{"compound": "Ge(100)-2×1 with the dangling bond of every dimer atom saturated by one H", "system": "etch step (*Ge)2(*GeH)Ge(OCH3) + HCl(g) → (*Ge)2GeCl(OCH3) + *GeH2 (HCl breaking the Ge-Ge dimer bond), in-plane cell area of 1.28 nm²", "method": "rev-vdW-DF2//r2SCAN+rVV10", "remark": "r2SCAN+rVV10 missed its lab check on barriers", "transition-state energy (relative to the separated reactants) [eV]": 0.89, "reverse barrier [eV]": 1.50}
{"compound": "gas-phase protolysis Ta((CH3)3CN)(N(CH3)2)3 + (CH3)3CNH2 → Ta((CH3)3CNH)((CH3)3CN)(N(CH3)2)2 + HN(CH3)2", "method": "ωB97X-D3(BJ)", "Ta-N distance (new bond in the first product) [Å]": 2.02, "Ta-N Mayer bond order (new bond in the first product)": 1.06, "Hirshfeld charge on the Ta in the first product [e]": 0.67, "H-N distance (new bond in the second product) [Å]": 1.01, "H-N Mayer bond order (new bond in the second product)": 0.98}
{"compound": "α-cristobalite SiO2(101) with a single-silanol surface concentration of 4.9 × 10¹⁴ cm⁻²", "system": "reaction Mg-O-H* + SiH3(NiPr2) → Mg-O-SiH3* + HNiPr2 (next cycle's ligand exchange; following O-H* + MgCp2 → O-Mg(C5H5)* + CpH and then O-Mg(C5H5)* + H2O → O-Mg(OH)* + CpH; the grafted Mg is bonded to two O and one OH of the surface), simulation cell of area 1.63 nm²", "method": "r2SCAN+rVV10", "remark": "the reference surface relaxed to a lower form; the starting fragment isn't quite the equation's; the surface rearranged as it relaxed", "zero-point correction to the activation barrier (from the adsorbed state) [eV]": 0.05, "zero-point correction to the transition-state energy (relative to the separated reactants) [eV]": 0.05, "zero-point correction to the reaction energy (from the separated reactants to the separated products) [eV]": 0.02}
{"compound": "the reaction Rh(C2H4)2(Cp)* → Rh(C2H4)2* + (Cp)* on Rh(211) precovered with 11.2 H per nm²", "system": "1.78 nm² cell", "method": "harmonic transition-state theory on r2SCAN+rVV10//rev-vdW-DF2", "remark": "the same calculation in rev-vdW-DF2 missed its lab check on clean surfaces' barriers; no saddle, as the path falls straight to the products; the slab's lower magnetic state isn't used; may be too fast, as any rise to the separated fragments isn't counted", "log10 of the reaction probability per collision from the gas (300 °C, if the layer doesn't block it)": 0.0}
{"compound": "[GeF2(OH)]− in water", "system": "singlet, trigonal-pyramidal structure", "method": "ωB97M-V/SMD//B3LYP-D4 with no outer waters", "lowest Wiberg bond order from Ge to F": 0.54, "highest Wiberg bond order from Ge to F": 0.55, "Wiberg bond order from Ge to hydroxide": 0.72}
{"compound": "InMe3 adsorbed on amorphous Si3N4 with 4.3 F and 4.3 NH per nm²", "system": "molecular adsorption, coverage 0.86 nm⁻²", "method": "r2SCAN+rVV10", "remark": "not checked against measurements; one small patch, and a learned potential made the glass; the surface is metastable, as it has a lower form", "adsorption energy (negative if bound) [eV]": -0.84}
{"compound": "amorphous indium gallium oxide with an atomic In:Ga ratio of 2:1", "system": "O atom (bonded to 2 In and 1 Ga; to 3 In and 1 Ga without the defect; 3.21 Å from the defect) at an O vacancy (charge +2; the missing O was bonded to 2 In and 1 Ga; nearest metals Ga at 1.9 Å, In at 2.5 Å, In at 2.8 Å, In at 3.2 Å and In at 3.6 Å)", "method": "r2SCAN", "remark": "such values missed their lab check; a learned potential made the glass; includes a lasting rearrangement of the glass", "quadrupole coupling C_Q of ¹⁷O [MHz]": 4.45, "field-gradient asymmetry η": 0.37}
{"compound": "cyclo[CH2CH2CH2CH2CH2CH2CH2CH2] adsorbed on Ir(100)", "method": "rev-vdW-DF2", "longest C-C bond length within the adsorbate [Å]": 1.54, "C-H bond length within the adsorbate [Å]": 1.14}